{"compound": "Sc3C2", "space_group": "R-3c", "system": "Ti substituting for Sc, 1 in 18", "method": "optB88-vdW", "density of states N(E) averaged over approximately E_F ± 0.4 eV [states/eV per atom]": 0.679}
{"compound": "hexagonal IrCo11 intermetallic", "space_group": "P-6m2", "system": "Rh at the Co position (site 3 of 6), 3.03% Rh substitution", "method": "DFT-r2SCAN", "density of states N(E) averaged over approximately E_F ± 0.4 eV [states/eV per atom]": 0.842, "near-E_F spin polarization [%]": -59.22, "cell spin magnetic moment [μB]": 58.15, "largest on-site spin moment [μB]": 1.885}
{"compound": "tetragonal gallium arsenide GaAs", "space_group": "P4_2/mnm", "system": "(100) face, 17.3 Å thick film", "method": "DFT-HSE06", "specific surface energy [J/m^2]": 0.43, "experiment": "GaAs (zinc-blende, F-43m): surface energy = 0.86 J/m² ((110) face)"}
{"compound": "Pd2InO4", "space_group": "I41/a", "system": "neutral H interstitial, 28-atom cell, from the pure elements", "method": "mBEEF", "remark": "doubtful: it includes the strain energy of another functional's geometry", "E_form [eV]": -0.54}
{"compound": "ZrMoS2Te2", "space_group": "Cm", "system": "Ta substituting for Zr, 25% Ta", "method": "r²SCAN+D3(BJ)", "density of states N(E) averaged over approximately E_F ± 0.4 eV [states/eV per atom]": 0.573}
{"compound": "Y3Tl", "space_group": "R-3m", "system": "under +0.75% of biaxial strain in the (111) plane", "method": "DFT (LDA)", "density of states N(E) averaged over approximately E_F ± 0.4 eV [states/eV per atom]": 1.220}
{"compound": "orthorhombic lanthanum tantalum nitride LaTa2N4", "space_group": "Cmcm", "system": "Lu at the La position, substitution level 1/6", "method": "DFT-HSE06", "substitution energy E_sub [eV]": -0.34}
{"compound": "hexagonal nickel oxide NiO2", "space_group": "P6_3mc", "system": "two-dimensional crystal, 4-layer", "method": "HSE06+D3", "calculated bandgap energy [eV]": 2.76}